Simulation summary

r2SCAN+rVV10 predicts that a Ga atom (bonded to 3 C, and to O of the surface) of intact adsorbed GaEt3 on bare monoclinic ZrO2(-111) (coverage 0.75 per nm²) has a shortest Ga–C bond length of 1.99 Å, a maximum Ga–C bond length of 2.06 Å, a Ga–O bond length to the surface of 1.95 Å and a Δz above the uppermost heavy atom of the adsorbate-free surface of 1.8 Å.